When Ga4AlAs4Sb(11-20) (space group R3m) (film 6.1 angstroms in thickness) is calculated with PBEsol, the ionization energy is 5.00 eV. We ran r2SCAN on CsRb2MgBr5(100) (space group Immm) (film 10.5 angstroms in thickness) and found that its ionization energy is 5.46 eV. When GeSiO4(010) (space group Pc) (film 14.2 angstroms in thickness) is calculated with PBEsol, the ionization energy is 8.05 eV. We ran PBEsol+D3(BJ) on GaAl4AsSb4(11-20) (space group R3m) (film 6.4 angstroms in thickness) and found that its ionization energy is 4.89 eV. When BeTl2GeTe4(001) (space group I-42m) (film 6.5 angstroms in thickness) is calculated with r2SCAN, the ionization energy is 4.80 eV. We ran PBEsol on tetragonal cesium strontium chloride(100) (film 15.5 angstroms in thickness) and found that its ionization energy is 6.82 eV. We ran HSE06 on GaAlTe3(010) (space group Cc) (film 6.3 angstroms in thickness) and found that its ionization energy is 5.58 eV. We ran PBEsol on Hg3Zn2Se2Te3(010) (space group Cm) (film 4.3 angstroms in thickness) and found that its ionization energy is 5.28 eV. We ran r2SCAN on a two-dimensional crystal of tungsten ditelluride (WTe2) (space group P-6m2) (2 monolayers) and found that its ionization energy is 4.79 eV. We ran r2SCAN+D3(BJ)-ATM on the (100) facet of hafnium germanate (HfGeO4) (space group P4/nbm) (film 5.1 angstroms in thickness) and found that its ionization energy is 7.69 eV. When a two-dimensional crystal of AsP5 is calculated with r2SCAN (remark: doubtful), the ionization energy is 5.31 eV. When In2AlAs2Sb(100) (space group I-4m2) (film 4.3 angstroms in thickness) is calculated with SCAN+rVV10, the ionization energy is 4.89 eV. We ran r2SCAN on a two-dimensional crystal of Sn5S6Se4 and found that its ionization energy is 6.52 eV. We ran PBEsol on the (010) surface of InAl3P2As2 (space group Cm) (10.0 Å film) and found that its ionization energy is 5.43 eV. When the (010) surface of MgBeSe2 (space group Cm) (3.8 Å film) is calculated with HSE06, the ionization energy is 6.87 eV. We ran HSE06 on YZnAsO(11-20) (space group R-3m) (film 3.9 angstroms in thickness) and found that its ionization energy is 5.07 eV.